Ga2NbPO8 (P-4)
functional: SG4
calculated band gap: 4.69 eV

NaTePO5 (P-1)
functional: r2SCAN-L
me*: 1.33 m_0